## TeI3 (space group Cm)
optB88-vdW results
mean atomic volume: 44.4 Å³/atom

## hexagonal RaPdO₃ (space group P6₃mc)
GGA-PBEsol results
directionally averaged hole effective mass (harmonic mean): 1.771 m_e
GH: 28.81 GPa
Hill-averaged Young's modulus: 75.76 GPa
elastic stiffness coefficient c11: 119.3 GPa
elastic stiffness coefficient c12: 46.16 GPa
elastic stiffness coefficient c13: 26.22 GPa

## orthorhombic Hf₂SnSiO₈ (space group Cmm2)
r²SCAN results
formation enthalpy: -3.04 eV per atom

## orthorhombic VHfTaC₃ (space group Imm2)
HSEsol results
mean atomic volume: 10.6 Å³/atom

## triclinic PdSe₂I₆ (space group P1̄), at 4 gigapascals
HSE06+D3 results
mean atomic volume: 30.8 Å³/atom

## orthorhombic TaNbAsP (space group Pmm2), -1% isotropic strain within the (001) plane
HSE results
D(E) averaged from about 0.2 eV below to about 0.2 eV above EF: 0.091 states/eV per atom
energy relative to the unstrained structure: 4.137 meV per atom
mean biaxial stress (tension positive): -3.947 GPa

## rhombohedral Ir₄Ni (space group R3̄m)
r²SCAN results
unit-cell parameter a: 2.699 Å
lattice parameter c: 32.28 Å
ρ_calc: 20.25 g cm⁻³
average nearest-neighbor distance: 2.621 Å
shortest Ir–X distance (X in the first shell): 2.568 Å
maximum distance from Ir to its first-shell neighbors: 2.720 Å

## CsRbS (space group R-3m)
DFT-LDA results
mean atomic volume: 37.8 Å³/atom

## Sc3CoPd2 (space group P4/mmm)
r²SCAN results
magnetic moment per atom: 0.15 μB/atom

## tetragonal Sr₂ZnO₂ClBr (space group I4mm)
MS1 results
mean atomic volume: 19.8 Å³/atom

## monoclinic AsPS₃ (space group Pc)
rVV10 results
directionally averaged hole effective mass (harmonic mean): 1.529 m_e
GH: 12.12 GPa
Hill-averaged Young's modulus: 30.55 GPa
frequency of the highest optical mode at Γ in the computed cell: 442.1 cm^-1
mixing enthalpy with respect to P21/c As₂S₃ and P21/c P₂S₃: -2.072 meV per atom
Poisson's ratio from the Hill-averaged bulk and shear moduli: 0.261

## tetragonal Ni₄Se₃O (space group I4̄2m)
r2SCAN+rVV10 results
D(E) averaged from about 0.4 eV below to about 0.4 eV above EF: 0.797 states/eV per atom

## HfFe5 (space group F-43m), +2.4% uniaxial strain along [110]
GGA-PBEsol results
remark: without LO-TO splitting
highest optical phonon frequency at Γ: 416 cm^-1

## tetragonal Cu₂ScGaS₄ (space group I4̄)
GGA-PBEsol results
formation enthalpy: -0.89 eV per atom

## cubic NaAg₃ZrTe₄ (space group P4̄3m)
r²SCAN results
formation enthalpy: -0.62 eV per atom

## rhombohedral In₇As₂Sb₅ (space group R3m), +1.5% uniaxial deformation along [112̄0], cell otherwise fixed
GGA-PBEsol results
lowest zone-center optical phonon frequency (negative if imaginary): 20.22 cm^-1